Computed values

We ran DFT (r2SCAN) on interstitial H near the interface of Al2O3 on cation-terminated In0.5Ga0.5As(001) (0.1 Å into the amorphous Al2O3 from interface 1, the upper cation-terminated (001) face of In0.5Ga0.5As against Al2O3, bonded to 1 O at charge +1, bonded to 1 O at charge -1, Fermi level at the VBM of In0.5Ga0.5As, against H2 molecules) (remark: one site in one model; the H stays a proton, with its electrons on the stack's own atoms; not checked against measurements) and found that its formation energy (q = 0) is 0.58 eV and its formation energy (q = -1) is 1.24 eV.
We ran RPBE//r2SCAN+rVV10 on the reaction Ni(NMe2)* + Cl* → NiCl(NMe2)(g) at the added Ni atom (originally bonded to 4 Cl) on NiCl2(10-14) with one added NiCl2 unit (1.44 nm² cell) (remark: not checked against measurements; its electronic state is in doubt) and found that its ΔE_des of the etch product is 0.20 eV.
We ran harmonic transition-state theory on r2SCAN+rVV10//rev-vdW-DF2 on the reaction AlH3Cl* → AlH2Cl* + H* on Al/Cu-terminated η2-CuAl(001) (axes b < c < a) (remark: the same calculation in rev-vdW-DF2 missed its lab check on barriers) and found that its 200 °C forward rate constant, log10(k/s⁻¹) is 6.4, its 300 °C forward rate constant, log10(k/s⁻¹) is 7.6, its 400 °C forward rate constant, log10(k/s⁻¹) is 8.3 and its log10 k_b (s⁻¹ per site, unit coverages) at 300 °C is 10.0.
When the reaction Ir(EtCp)(cod)* → Ir(EtCp)* + cod* on Ir(211) precovered with 7.7 O per nm² (1.82 nm² cell, cod: 1,5-cyclooctadiene) is calculated with rev-vdW-DF2, the stretched Ir-C bond length in the TS geometry (bond breaking) is 2.81 Å, the ν_imag of the transition state (magnitude, slab frozen) is 55 1/cm, the q_ads(TS), net Bader charge is 1.44 e and the zero-point vibrational energy correction to the forward reaction barrier is -0.04 eV.
We ran r2SCAN on HSE06 geometries on the Cl–Al complex (Cl_O–Al_Zr) in m-ZrO₂ (charge -1, spin 1/2, on the O site with 3 Zr at a mean 2.09 Å, about C1 symmetry, nucleus: Zr with 6 O at 2.11 to 2.29 Å and 1 Cl at 2.52 Å, with the most spin) (remark: hardly checked against measurements for such a metal; much of the isotropic part may be the PAW potential's error; the isotropic part is numerically unsure by about 3 MHz; the orbital term is left out, and may be large; the isotropic part lacks core polarization; in a test radical the isotropic part was over 25% off the all-electron value) and found that its a_iso(⁹¹Zr) is 44.4 MHz.
When a Nb atom (bonded to 5 Cl, and to O of the surface) of intact adsorbed NbCl5 on Ru(0001), with a quarter layer of O in hcp hollows (2×2) (coverage 0.99 per nm²) is calculated with RPBE ΔSCF on r2SCAN+rVV10 geometries (remark: not checked against measurements; less sure for a transition metal in a compound), the Nb 3d5/2 BE shift from Nb with 5 bonded Cl neighbors in NbCl₅ vapor (WF of the adsorbate-free surface added) is -4.40 eV.
We ran hybrid DFT (HSE06) on the vacancy–Ca complex (Va_N–Ca_Al) in w-AlN (charge -1, spin 1/2, about C1 symmetry, nucleus: N with 4 Al at 1.86 to 1.91 Å, 4.91 Å from the atom with the most spin) and found that its nitrogen-14 hyperfine interaction tensor eigenvalue closest to zero is 20.2 MHz, its nitrogen-14 hyperfine interaction tensor eigenvalue with the middle absolute value is 20.5 MHz, its largest-magnitude principal value of the ¹⁴N hyperfine tensor is 27.2 MHz and its core-polarization correction to the ¹⁴N Fermi-contact hyperfine coupling is -1.82 MHz.
We ran rev-vdW-DF2 on Al(CH₃)₂Cl* → Al(CH₃)₂* + Cl* on Al/Ni-terminated NiAl(110) with 2.4 acac per nm² (1.64 nm² cell, acac: acetylacetonate) (remark: the saddle has no imaginary mode on a rigid slab) and found that its stretched Al-Cl bond length in the TS geometry (bond breaking) is 2.65 Å, its q_ads(TS), net Bader charge is -0.18 e and its zero-point vibrational energy correction to the forward reaction barrier is -0.01 eV.
We ran RPBE//r2SCAN+rVV10 on the reaction O-SnCl3* + H2O → O-SnCl2(OH)* + HCl (co-reactant's ligand exchange; following O-H* + SnCl4 → O-SnCl3* + HCl; the grafted Sn is bonded to one O and one OH of the surface) on amorphous InGaZnO₄ with a surface OH density of 6.9 nm⁻² (cell area 1.16 nm²) (remark: not checked against measurements; includes a rearrangement of the surface; one patch of a glass that a learned potential made; other bonds change too) and found that its E_ads before reaction (negative = bound) is -0.41 eV.
We ran PBEsol ΔSCF on r2SCAN+rVV10 geometries on a Cl atom (bonded to Si, and to Ti of the surface) of intact adsorbed SiH2Cl2 on hydroxylated anatase TiO2(001), with 4.7 terminal OH per nm² (coverage 0.78 per nm²) (remark: its lab check passed, but had no case like this; the real surface's full reconstruction is left out; partly dissociated, with a bond stretched by over 18%) and found that its Cl 2p3/2 binding energy (referenced to the vacuum level of the adsorbate-free surface, calibrated to one measured line) is 204.15 eV.
When a Zn atom (bonded to 4 O; 3.85 Å from the defect) at an O vacancy holding two H (charge +2; as one H on metal and a hydroxyl; the missing O was bonded to 1 Ga and 3 Zn; nearest metals Zn at 1.9 Å, Zn at 2.0 Å, Zn at 2.3 Å, Ga at 3.1 Å and Zn at 3.4 Å) in amorphous In-Ga-Zn oxide (In:Ga:Zn = 2:1:3) is calculated with LAK on r2SCAN geometries (remark: such values missed their lab check; a learned potential made the glass), the nuclear quadrupole coupling constant C_Q of ⁶⁷Zn is 31.6 MHz.
When cobalt at the coincidence-lattice interface of molybdenum (110) with the nitrogen-terminated (0001) face of WC-type TaN (solute on an Mo site 3.1 Å from the interface, one per 1.05 nm², 15:14 cell match, 0.4° rotation, TaN strain 1.4% and -0.7%) is calculated with DFT (r2SCAN) (remark: not checked against measurements; an idealized interface, with no sites tried inside the TaN), the E_seg vs. substitutional solute in bulk Mo (E_seg < 0: segregation favored) is -0.34 eV.
We ran transition-state theory on PBEsol on an adsorbed Rh monomer at a type-B step (triangular microfacet) on Hf(0001) (remark: the same calculation in r2SCAN+rVV10 missed its lab check on barriers) and found that its per-path rate constant for interlayer hopping down the step at 25 °C is 1.1e-17 s⁻¹, its per-path rate constant for interlayer hopping down the step at 100 °C is 8.9e-12 s⁻¹, its per-path rate constant for interlayer hopping down the step at 250 °C is 4.8e-05 s⁻¹ and its per-path rate constant for interlayer hopping down the step at 400 °C is 0.26 s⁻¹.
When the reaction Si-O + H2S → Si-SH + H-O of one molecule with one Si-O bond in amorphous Si₂₈B₆P₄O₇₅ (BPSG, 3 B : 2 P : 14 Si) (one bond selected for low E_TS, r = 1.62 Å, CN(attacked Si) = 4 O, CN(leaving O) = 2 Si, θ(Si–O–Si) = 144°) is calculated with r2SCAN on r2SCAN+rVV10 geometries (remark: barely checked against measurements; the glass is a bond-switching model; probably about 0.2 eV too low, to judge by coupled cluster on molecules), the energy of the activated complex relative to the free gas and the bare glass is 1.47 eV and the E_act with respect to the molecule's most favorable state next to the bond is 1.46 eV.
We ran PBEsol + non-self-consistent spin-orbit coupling on rescaled r2SCAN geometries on an isolated [111] nanowire with a diameter of 0.65 nm, made of cubic TaN in No. 225 (24-atom Ta₁₂N₁₂ repeat unit, axial transport at 300 K) (remark: not checked against measurements; partly reconstructed from the ideal cut; functionals differ widely on its moments; gapped, so only thermal carriers conduct and the value is very unsure) and found that its ballistic conductance is 0.0465 G₀, its ballistic conductance per unit cross-sectional area is 0.0109 ×10¹⁵ S/m², its ballistic conductance per unit area relative to bulk is 0.0067 and its σ/σ_bulk (same constant τ) is 0.0006.
We ran rev-vdW-DF2 on the reaction CH₃NH₂* → CH₂NH₂* + H* on Al-terminated D023-ZrAl₃(110) (remark: not checked against measurements) and found that its reaction energy at infinite separation of the adsorbed species is -0.11 eV.